Simulation summary

Within r2SCAN, Ir3Mg in Imm2, No. 44 (-0.75% (001) biaxial strain) is found to have a maximum distance from Mg to its first-shell neighbors of 2.819 Å and a lattice strain Δd/d_0 of the (001) planes of 0.579 %.
Within r2SCAN, Mg3CdO4 in Pmmm (-0.75% uniaxial strain along [100]) is found to have a maximum distance from Mg to its first-shell neighbors of 2.218 Å and a mean lateral strain ε_lat of 0.165 %.
Within r2SCAN, MgHg3S2Te2 in Pm (+0.8% biaxial strain in the (001) plane) is found to have a maximum distance from Mg to its first-shell neighbors of 2.426 Å and a lattice strain Δd/d_0 of the (001) planes of -0.931 %.
Within r2SCAN, ordered Mg0.75Zn0.25O in Pmmm, No. 47 (uniaxial strain ε = -1% along [010]) is found to have a maximum distance from Mg to its first-shell neighbors of 2.117 Å and a mean lateral strain ε_lat of 0.281 %.
magnesium metasilicate post-perovskite in Cmcm, No. 63 (uniaxial strain ε = -2% along [010]) was studied in r2SCAN, where its maximum distance from Mg to its first-shell neighbors equals 2.280 Å and its mean lateral strain ε_lat equals 0.275 %.
ordered Mg0.4Cd0.6Se0.4Te0.6 in Imm2, No. 44 (8 GPa) was studied in r2SCAN, where its maximum distance from Mg to its first-shell neighbors equals 2.654 Å and its volume strain ε_V equals -12.93 %.
Within HSE06, Cd2MgSSeTe in Cm, No. 8 (+2% (001) biaxial strain) is found to have a maximum distance from Mg to its first-shell neighbors of 2.780 Å and a lattice strain Δd/d_0 of the (001) planes of -2.375 %.
Within r2SCAN, Hf4Mg3Zr2 in P-1, No. 2 is found to have a maximum distance from Mg to its first-shell neighbors of 3.238 Å.
Within r2SCAN, CaMg5Se6 in C2/m (at 2 GPa) is found to have a maximum distance from Mg to its first-shell neighbors of 2.770 Å and a volume strain ε_V of -2.944 %.
Within r2SCAN, MgB2C2 in Pnnm is found to have a maximum distance from Mg to its first-shell neighbors of 2.445 Å.